Calculated properties

Ga$_{3}$PAsSb(11-20) (P3m1, No. 156), 6.2 Å film
functional: WC
ionization energy: 5.0 eV